{"compound": "gaseous FeOCl", "system": "name: chlorooxoiron", "method": "B2GP-PLYP-D3(BJ)//ωB97X-D3(BJ)", "remark": "not checked against measurements; the double hybrid and the other functionals disagree; a ground state's spin is unsure; spin-contaminated", "IP_ad [eV]": 11.28}
{"compound": "Co (0001), bare", "system": "(ethylcyclopentadienyl)(pyrrolyl)ruthenium adsorbed, simulation cell cross-section 0.84 nm²", "method": "RPBE//r2SCAN+rVV10", "remark": "not checked against measurements; crowded by its periodic images; the adsorbed molecule has a nearly broken bond", "E_ads of the molecule (negative = bound) [eV]": -0.18}
{"compound": "free pair of neutral silver and tin atoms", "system": "spin-polarized (unrestricted), lowest state found", "method": "scalar-relativistic r2SCAN", "⟨S^2⟩ at 1.4 Å separation": 3.76, "⟨S^2⟩ at 1.5 Å separation": 3.76, "⟨S^2⟩ at 1.6 Å separation": 3.76, "⟨S^2⟩ at 1.8 Å separation": 0.76, "⟨S^2⟩ at 2 Å separation": 0.76, "⟨S^2⟩ at 2.2 Å separation": 0.76}
{"compound": "H_i near the a-Al2O3/a-InGa3Zn2O8 interface", "system": "depth of 0.6 Å in amorphous InGa3Zn2O8 from interface 1, 1 O neighbor(s) in charge state +1, 1 Zn neighbor(s) in charge state -1", "method": "HSE06", "remark": "one site in one model; this method missed its lab check", "U_eff (q = 0) [eV]": -3.84}
{"compound": "amorphous Ta2O5 with 4.7 OH per 100 Å² of surface", "system": "HfCl4 adsorbed on a full inhibitor layer of acetylacetone (enol) (bound by Hacac + OH* → C5H7O2* + H2O; 3.1 per nm²), less one molecule per cell,, simulation cell cross-section 1.27 nm²", "method": "HSE06-D3(BJ)//r2SCAN+rVV10", "remark": "not checked against measurements; one patch of a glass that a learned potential made; the slab has a lower form", "E_ads of the molecule (negative = bound) [eV]": -2.72}
{"compound": "amorphous Si36N22C28H54 (SiCN:H, [H] = 39 at.%)", "system": "reaction Si-CH3 + HF → Si-F + CH4 of one molecule with one Si-CH3 bond, in the activated complex, from one site chosen for its low-lying saddle point, scissile bond 1.87 Å, target Si with a first shell of 2 N and 2 C, leaving C with 3 H and 1 Si at 110°, 111° and 113° to the scissile bond", "method": "r2SCAN+rVV10", "remark": "the glass is a bond-switching model; other bonds change too", "Bader atomic charge Q of the attacked silicon centre [e]": 2.92, "Bader charge of the leaving carbon [e]": -0.63, "partial charge (Bader) on the molecule's F [e]": -0.82, "Bader effective charge of the H atom that undergoes transfer [e]": 0.40}
{"compound": "aqueous-phase reaction between SiH(OH)(NH2)(SiH3) and H2O forming Si(OH)2(NH2)(SiH3) and H2", "system": "solutes in molecular (undissociated) form, 1 M in pure water, implicit solvation only", "method": "LC-ωPBE-D3(BJ)/SMD//B3LYP-D4", "remark": "checked against only a few measurements", "ΔG at 25 °C [kJ mol⁻¹]": -81.5}
{"compound": "amorphous WO3 with 4.1 OH per nm² (a model of tungsten's native oxide)", "system": "reaction MoO2Br2 → MoO2Br* + Br*, 1.46 nm² cell", "method": "r2SCAN+rVV10", "remark": "a structure isn't fully relaxed; one patch of a glass that a learned potential made; the saddle may be that of another motion", "Bader net atomic charge of the reacting W at the saddle point [e]": 2.97, "Bader net atomic charge of the reacting O at the saddle point [e]": -1.11, "Bader net atomic charge of the reacting Mo at the saddle point [e]": 2.53, "Bader net atomic charge of the reacting Br at the saddle point [e]": -0.49}
{"compound": "clean C54-TiSi2(001) surface", "system": "reaction Hf(NEtMe)4 → C12H31HfN4* + H* (by C-H scission, with further changes of bonds; Hf(NEtMe)4 = tetrakis(ethylmethylamido)hafnium), simulation cell cross-section 1.57 nm²", "method": "r2SCAN+rVV10", "remark": "this method missed its lab check on barriers; other bonds change too; the slab has a lower form", "energy of the transition state with respect to the separated reactants [eV]": -2.08}
{"compound": "the aqueous cleavage of the Sn-O bond of Sn(OH)3-OSn(OH)3 (a cluster model of SnO2) by F⁻", "system": "6 further explicit waters, etchant at 1 mol/L, a path on which the metal first binds the new group", "method": "r2SCAN-D4/SMD//B3LYP-D4", "remark": "this method missed its lab check; rough, as its top isn't a saddle; a lower path may exist; the metal has fewer neighbors than in many solids, so may react far more easily than its film; the metal may hold too few waters; ωB97M-V's barriers on metals are below measured ones; forms with a further bridge, which can be much lower, were left out", "Gibbs energy of activation at 25 °C taken as the largest increase from the reactants or any preceding minimum [kJ mol⁻¹]": 85.1, "log10 of the per-bond transition state theory rate in s⁻¹ at 25 °C in 1 M etchant": -2.1}
{"compound": "EtCOOH adsorbed on amorphous HfO2 with 6.7 OH per nm²", "system": "undissociated, 0.84 molecules/nm²", "method": "RPBE-D3//r2SCAN+rVV10", "remark": "not checked against measurements; one small patch, and a learned potential made the glass", "adsorption energy (negative if bound) [eV]": -1.16}
{"compound": "gas-phase reaction AlH2(hmds) → AlH2 + hmds", "system": "hmds: bis(trimethylsilyl)amido", "method": "a collision-limit estimate on PBE0-D3(BJ)", "remark": "not checked against measurements", "log10(k∞,max/s⁻¹) at 200 °C": -29.7, "log10(k∞,max/s⁻¹) at 300 °C": -21.1, "log10(k∞,max/s⁻¹) at 400 °C": -15.1}